K2PdS (space group Cmcm) | r²SCAN | atomic volume: 24.7 Å^3/atom
Er8AgAl7O24 (space group P-1), no spin | r²SCAN0 | atomic volume: 10.2 Å^3/atom